{"compound": "V2HfBaO8", "space_group": "#164", "method": "DFT (r2SCAN)", "volume [Å³/atom]": 16.6}
{"compound": "HfV4Mo3", "space_group": "P4/mmm", "method": "DFT (PBEsol)", "remark": "without LO-TO splitting", "highest zone-center phonon frequency [cm-1]": 272}
{"compound": "Ru2NbTi", "space_group": "#123", "method": "revTPSS", "density of states within about 0.2 eV of the Fermi level [states/eV per atom]": 0.982, "mean Fermi velocity [10⁵ m/s]": 3.285}
{"compound": "Al2CaTe4", "space_group": "#66", "method": "TASK", "remark": "doubtful", "hole mass (harmonic mean over directions) [m_e]": 0.514}
{"compound": "InAuZr4N2", "space_group": "#187", "method": "DFT (PBEsol)", "calculated band gap [eV]": 0.00}
{"compound": "ordered Al0.75Ga0.25P0.75As0.25", "space_group": "#25", "method": "DFT (PBEsol)", "volume [Å³/atom]": 20.9}
{"compound": "CaAgSCl", "space_group": "R3m", "method": "DD-PBE0", "calculated band gap [eV]": 3.38}
{"compound": "TiTaS3Se", "space_group": "P3m1", "system": "on the lattice of HfTaS3Se", "method": "r2SCAN+rVV10", "mean distance to the nearest neighbour [Å]": 2.488, "mean distance from the Ti site to its 6 nearest neighbours [Å]": 2.501}
{"compound": "Sn3SSe3Te2", "space_group": "P3m1", "method": "r2SCAN+D3(BJ)", "density [g/cm³]": 5.859, "mean distance to the nearest neighbour [Å]": 2.750, "lattice constant a [Å]": 3.886, "lattice constant c [Å]": 19.07, "mean distance from the Sn site to its 6 nearest neighbours [Å]": 2.772}
{"compound": "GaFe7", "space_group": "#225", "method": "DFT (r2SCAN)", "calculated band gap [eV]": 0.00}
{"compound": "ordered In0.5Al0.5S", "space_group": "#12", "method": "PET-OMAD-S (machine-learned potential)", "lowest optical phonon at the zone centre (negative if imaginary) [cm⁻¹]": 44.03}
{"compound": "ordered Mg0.25Hg0.25Zn0.5Se", "space_group": "#156", "method": "BEEF-vdW", "mean electron effective mass [m_e]": 0.06}
{"compound": "Al4Au5Hf", "space_group": "#123", "method": "hybrid DFT (HSE06)", "calculated band gap [eV]": 0.00}
{"compound": "AuBa2Sb", "space_group": "#123", "system": "at the lattice parameters of Sr2AuSb", "method": "HISS+SOC", "calculated band gap [eV]": 0.00}
{"compound": "Rb5CuSb2", "space_group": "R-3m", "method": "DFT (r2SCAN)", "mean electron effective mass [m_e]": 0.21}
{"compound": "Mg2ZrO4", "space_group": "Imma", "method": "DFT (LDA)", "calculated band gap [eV]": 3.85}
{"compound": "SnPb3O6", "space_group": "#148", "method": "hybrid DFT (HSE06)", "calculated smallest direct gap [eV]": 2.457}
{"compound": "GaNb", "space_group": "#63", "method": "DFT (LDA)", "volume [Å³/atom]": 15.8}
{"compound": "CuCaO2", "space_group": "#123", "system": "uniaxial [100] strain of -2%", "experiment": "unstrained CuCaO2 (P4/mmm): band gap 1.5 eV", "method": "DFT (PBEsol)", "calculated band gap [eV]": 0.00}
{"compound": "Mn3Mg2O8", "space_group": "#186", "method": "hybrid DFT (HSE06)", "remark": "doubtful: the cells may differ in a second way, such as a distortion that only some of them made, so their differences needn't come from the stated change", "formation energy [eV/atom]": -2.04}
{"compound": "Mn2La2O3S2", "space_group": "#139", "system": "at the lattice parameters of La2Fe2O3S2", "method": "r2SCAN+rVV10", "largest spin moment on one atom [μB]": 4.123}
{"compound": "Al2PAs", "space_group": "P3m1", "system": "+3% uniaxial strain along [0001], other dimensions held", "method": "DFT (PBEsol)", "remark": "without LO-TO splitting", "highest zone-center phonon frequency [cm-1]": 401}
{"compound": "AuLuO2", "space_group": "#194", "method": "hybrid DFT (HSE06)", "remark": "without LO-TO splitting", "highest zone-center phonon frequency [cm-1]": 697}
{"compound": "Al3NiPtCuZr3", "space_group": "#174", "method": "MACE-MPA-0 (machine-learned potential)", "formation energy [eV/atom]": -0.73}